First-principles data

DFT (PBEsol) run on Cu, Co at a substitutional site (Co_Cu) finished: local moment on the solute = 1.0 μB, change in the total moment from the defect = 0.9 μB
RPBE run on hcp Co (P63/mmc), Cu on Co's site next to a vacancy of Co, in the lowest form on its migration path finished: local moment on the solute = 0.1 μB, change in the total moment from the defect = -2.7 μB
DFT (PBEsol) run on Ir, Fe at a substitutional site (Fe_Ir) finished: local moment on the solute = 2.3 μB, change in the total moment from the defect = 2.3 μB
RPBE run on Ni, Mo at a substitutional site (Mo_Ni) finished: local moment on the solute = -0.2 μB, change in the total moment from the defect = -3.9 μB
DFT (PBEsol) run on Ru, Cr at a substitutional site (Cr_Ru) finished: local moment on the solute = 0.0 μB, change in the total moment from the defect = 0.0 μB
RPBE run on Pt, Co at a substitutional site (Co_Pt) finished: local moment on the solute = 2.2 μB, change in the total moment from the defect = 7.1 μB
RPBE run on Nb, Mn at a substitutional site (Mn_Nb) finished: local moment on the solute = 0.0 μB, change in the total moment from the defect = 0.0 μB
DFT (PBEsol) run on Ag, Ta at a substitutional site (Ta_Ag) finished: local moment on the solute = 0.0 μB, change in the total moment from the defect = 0.0 μB
DFT (PBEsol) run on Al, vanadium at a substitutional site finished: local moment on the solute = 0.0 μB, change in the total moment from the defect = 0.0 μB
r2SCAN meta-GGA run on Au, Cr at a substitutional site (Cr_Au) finished: local moment on the solute = 3.8 μB, change in the total moment from the defect = 4.3 μB
r2SCAN meta-GGA run on W, Mn at a substitutional site (Mn_W) finished: local moment on the solute = 3.1 μB, change in the total moment from the defect = 3.2 μB
DFT (PBEsol) run on Rh, vacancy-Mn pair (V_Rh–Mn_Rh), ground-state configuration along the migration path finished: local moment on the solute = 2.8 μB, change in the total moment from the defect = 2.1 μB
RPBE run on Mo, Cr at a substitutional site (Cr_Mo) finished: local moment on the solute = 0.0 μB, change in the total moment from the defect = 0.0 μB
r2SCAN meta-GGA run on alpha-Ti (P63/mmc), vacancy-In pair (V_Ti–In_Ti), ground-state configuration along the migration path finished: local moment on the solute = 0.0 μB, change in the total moment from the defect = 0.8 μB
RPBE run on bcc Fe, Mn at a substitutional site (Mn_Fe) finished: local moment on the solute = -2.3 μB, change in the total moment from the defect = -2.2 μB
RPBE run on C54-TiSi2, vacancy-Cr pair (V_Ti–Cr_Ti), ground-state configuration along the migration path (remark: not checked against measurements) finished: local moment on the solute = 0.0 μB, change in the total moment from the defect = 0.0 μB